Calculations on solid Sc(C9H15O2)3 (C9H15O2 has SMILES CCCCC(C(C)=O)=C(C)[O-]) (molecular crystal, space group P-1, 2 formula units per primitive cell, hypothetical packing copied from the Co analogue) with r2SCAN+rVV10//rev-vdW-DF2 (remark: the same calculation in rev-vdW-DF2 missed its lab check on differences between like compounds) yield an electronic sublimation energy (no vibrational corrections) of 200.8 kJ/mol and a heat of sublimation at 298 K (approximated as static energy − 2RT) of 195.8 kJ/mol.
With r2SCAN-D4//rev-vdW-DF2, we obtain for solid Fe(C7H5Cl2)(C5H5) (C7H5Cl2 has SMILES ClC(Cl)=C[c-]1cccc1) (molecular crystal, space group P21/c, 4 formula units per primitive cell) (remark: the same calculation in rev-vdW-DF2 missed its lab check on differences between like compounds) an electronic sublimation energy (no vibrational corrections) of 96.5 kJ/mol, a molar enthalpy of sublimation at T = 298 K of 91.4 kJ/mol and a dispersion component (D4) of the static energy of sublimation of 60.2 kJ/mol.
With PBE0-D4//rev-vdW-DF2, we obtain for Hf(C14H18)2(s) (molecular crystal, space group C2221, 8 formula units per primitive cell) (remark: the same calculation in rev-vdW-DF2 missed its lab check on differences between like compounds) an electronic sublimation energy (no vibrational corrections) of 118.9 kJ/mol, a heat of sublimation at 298 K (approximated as static energy − 2RT) of 114.0 kJ/mol and a dispersion component (D4) of the static energy of sublimation of 143.4 kJ/mol.
Calculations on the sublimation Dy2(C7H11O4)6(s) → Dy2(C7H11O4)6(g) (C7H11O4 has SMILES CCOC(=O)C=C([O-])OCC) (molecular crystal, space group P-1, 2 formula units per primitive cell) with rev-vdW-DF2 (remark: this method missed its lab check on differences between like compounds; a free molecule wasn't fully relaxed; this functional's sublimation energies depend on the pseudopotentials) yield an electronic sublimation energy (no vibrational corrections) of 254.4 kJ/mol, a heat of sublimation at 298 K (approximated as static energy − 2RT) of 249.4 kJ/mol, a negative of the intermolecular lattice energy of 285.1 kJ/mol and an energy change upon gas-phase geometry optimization of a molecule extracted from the crystal of -30.7 kJ/mol.
Calculations on the sublimation Cu3(C9H15N2)3(s) → Cu3(C9H15N2)3(g) (C9H15N2 has SMILES CC(C)c1cc(C(C)C)[n-]n1) (molecular crystal, space group P21/c, 4 formula units per primitive cell) with r2SCAN+rVV10//rev-vdW-DF2 (remark: the same calculation in rev-vdW-DF2 missed its lab check on differences between like compounds) yield an electronic sublimation energy (no vibrational corrections) of 224.6 kJ/mol and a heat of sublimation at 298 K (approximated as static energy − 2RT) of 219.6 kJ/mol.
Calculations on the sublimation 1/2 Al2(C8H18As)2(Et)4(s) → AlAsC12H28(g) (C8H18As has SMILES CC(C)(C)[As-]C(C)(C)C) (molecular crystal, space group P2/c, 2 formula units per primitive cell, hypothetical packing copied from the In analogue) with rev-vdW-DF2 (remark: this method missed its lab check on differences between like compounds; this functional's sublimation energies depend on the pseudopotentials) yield an electronic sublimation energy (no vibrational corrections) of 181.2 kJ/mol and a heat of sublimation at 298 K (approximated as static energy − 2RT) of 176.2 kJ/mol.
Calculations on the sublimation Mg2(hmds)2(C7H12N3)2(s) → Mg2(hmds)2(C7H12N3)2(g) (C7H12N3 has SMILES C1CN=C2[N-]CCCN2C1) (molecular crystal, space group Pbca, 4 formula units per primitive cell, an ordered model of a disordered crystal) with r2SCAN+rVV10//rev-vdW-DF2 (remark: the same calculation in rev-vdW-DF2 missed its lab check on differences between like compounds) yield an electronic sublimation energy (no vibrational corrections) of 202.0 kJ/mol and a heat of sublimation at 298 K (approximated as static energy − 2RT) of 197.1 kJ/mol.
Calculations on the sublimation In2(C8H15N2)2(Et)4(s) → In2(C8H15N2)2(Et)4(g) (C8H15N2 has SMILES CCC(C)N=C1CCC[N-]1) (molecular crystal, space group P21/c, 2 formula units per primitive cell, hypothetical packing copied from the Al analogue) with rev-vdW-DF2 (remark: this method missed its lab check on differences between like compounds; the real compound may be bridged, and far less volatile; this functional's sublimation energies depend on the pseudopotentials) yield an electronic sublimation energy (no vibrational corrections) of 167.4 kJ/mol, a heat of sublimation at 298 K (approximated as static energy − 2RT) of 162.5 kJ/mol, a negative of the intermolecular lattice energy of 171.3 kJ/mol and an energy change upon gas-phase geometry optimization of a molecule extracted from the crystal of -3.9 kJ/mol.
With PBE0-D4//rev-vdW-DF2, we obtain for solid Zr(C17H29)(C7H7) (C17H29 has SMILES CC(C)(C)c1cc(C(C)(C)C)[c-](C(C)(C)C)c1, C7H7 has SMILES C1=CC=C[CH-]C=C1) (molecular crystal, space group P21/c, 4 formula units per primitive cell) (remark: the same calculation in rev-vdW-DF2 missed its lab check on differences between like compounds) an electronic sublimation energy (no vibrational corrections) of 104.7 kJ/mol, a heat of sublimation at 298 K (approximated as static energy − 2RT) of 99.7 kJ/mol and a dispersion component (D4) of the static energy of sublimation of 128.3 kJ/mol.
Calculations on the sublimation 1/2 Al2(C7H16NO)2(tBu)4(s) → AlC15H34NO(g) (C7H16NO has SMILES CC(C)(C)NCCC[O-]) (molecular crystal, space group C2/c, 4 formula units per primitive cell, hypothetical packing copied from the Ga analogue, an ordered model of a disordered crystal) with r2SCAN+rVV10//rev-vdW-DF2 (remark: the same calculation in rev-vdW-DF2 missed its lab check on differences between like compounds) yield an electronic sublimation energy (no vibrational corrections) of 132.3 kJ/mol and a heat of sublimation at 298 K (approximated as static energy − 2RT) of 127.3 kJ/mol.
Calculations on the sublimation 1/2 Mg2(NiPr2)2(tBu)2(s) → MgC10H23N(g) (molecular crystal, space group P21/c, 4 formula units per primitive cell) with r2SCAN+rVV10//rev-vdW-DF2 (remark: the same calculation in rev-vdW-DF2 missed its lab check on differences between like compounds) yield an electronic sublimation energy (no vibrational corrections) of 185.9 kJ/mol and a heat of sublimation at 298 K (approximated as static energy − 2RT) of 180.9 kJ/mol.
With rev-vdW-DF2, we obtain for the sublimation Zn2(C17H32N3)2(Et)2(s) → Zn2(C17H32N3)2(Et)2(g) (C17H32N3 has SMILES CCN(CC)C(=NC1CCCCC1)[N-]C1CCCCC1) (molecular crystal, space group P-1) (remark: this method missed its lab check on differences between like compounds; this functional's sublimation energies depend on the pseudopotentials) an electronic sublimation energy (no vibrational corrections) of 200.8 kJ/mol, a molar enthalpy of sublimation at T = 298 K of 198.3 kJ/mol, a negative of the intermolecular lattice energy of 213.6 kJ/mol and an energy change upon gas-phase geometry optimization of a molecule extracted from the crystal of -12.8 kJ/mol.
With r2SCAN-D4//rev-vdW-DF2, we obtain for solid Zr(C8H14NO2)2(NEt2)2 (C8H14NO2 has SMILES COCCN=C(C)C=C(C)[O-]) (molecular crystal, space group P21/c, 4 formula units per primitive cell) (remark: the same calculation in rev-vdW-DF2 missed its lab check on differences between like compounds) an electronic sublimation energy (no vibrational corrections) of 138.3 kJ/mol, a heat of sublimation at 298 K (approximated as static energy − 2RT) of 133.4 kJ/mol and a dispersion component (D4) of the static energy of sublimation of 98.7 kJ/mol.
With rev-vdW-DF2, we obtain for solid Zr(C11H19O2)4 (C11H19O2 has SMILES CC(C)C(=O)C=C([O-])CC(C)(C)C) (molecular crystal, space group C2/c, 2 formula units per primitive cell, hypothetical packing copied from the Hf analogue) (remark: this method missed its lab check on differences between like compounds; this functional's sublimation energies depend on the pseudopotentials) an electronic sublimation energy (no vibrational corrections) of 203.3 kJ/mol, a molar enthalpy of sublimation at T = 298 K of 201.3 kJ/mol, a negative of the intermolecular lattice energy of 214.2 kJ/mol and an energy change upon gas-phase geometry optimization of a molecule extracted from the crystal of -10.9 kJ/mol.
Calculations on solid Ta(iPr-guan)(C5Me5)(NtBu) (molecular crystal, space group P21/c, 4 formula units per primitive cell) with rev-vdW-DF2 (remark: this method missed its lab check on differences between like compounds; this functional's sublimation energies depend on the pseudopotentials) yield an electronic sublimation energy (no vibrational corrections) of 136.7 kJ/mol, a heat of sublimation at 298 K (approximated as static energy − 2RT) of 131.7 kJ/mol, a negative of the intermolecular lattice energy of 146.8 kJ/mol and an energy change upon gas-phase geometry optimization of a molecule extracted from the crystal of -10.1 kJ/mol.
Calculations on solid Gd(C13H23)3 (C13H23 has SMILES C=C(C=C([CH2-])C(C)(C)C)C(C)(C)C) (molecular crystal, space group P-1, 2 formula units per primitive cell, hypothetical packing copied from the Nd analogue) with r2SCAN+rVV10//rev-vdW-DF2 (remark: the same calculation in rev-vdW-DF2 missed its lab check on differences between like compounds) yield an electronic sublimation energy (no vibrational corrections) of 179.0 kJ/mol and a heat of sublimation at 298 K (approximated as static energy − 2RT) of 174.1 kJ/mol.